optB88-vdW//rev-vdW-DF2 run on C2H5 on Al-precovered (9.3 nm⁻²), Al-terminated RuAl(100), 1.07 nm² cell (remark: the same calculation in rev-vdW-DF2 missed its lab check on clean surfaces) finished: formation energy relative to CH4(g) and H2(g) = 0.83 eV, shift in adsorption energy vs. the clean surface (positive if weaker) = 0.16 eV
optB88-vdW//rev-vdW-DF2 run on NH2 adsorbed on N-precovered Ru(0001) with 5.9 N atoms per nm², 1.02 nm² cell (remark: the same calculation in rev-vdW-DF2 missed its lab check on clean surfaces) finished: formation energy relative to NH3(g) and H2(g) = -0.55 eV, shift in adsorption energy vs. the clean surface (positive if weaker) = 0.18 eV
HSE06 (relaxed in HSE06) run on N occupying the oxygen site in amorphous 1:1:4 In-Ga-Zn oxide, at an O site originally bonded to Zn at 1.94 Å, Zn at 1.99 Å, Zn at 2.01 Å, Zn at 2.02 Å, Fermi level at the conduction band minimum, against ½N2 and ½O2 (remark: a learned potential made the glass; not checked against measurements, and a related check on crystals missed; one site in one model; may include the glass's own relaxation; includes a lasting rearrangement of the glass) finished: ΔEf (charge +1) = 5.28 eV
r2SCAN+rVV10//rev-vdW-DF2 run on cyclo[CH(O)CHCH2CH2CHCH] adsorbed on Ir(211) (remark: the same calculation in rev-vdW-DF2 missed its lab check) finished: formation energy w.r.t. H2O(g) + CH4(g) + H2(g) = 4.92 eV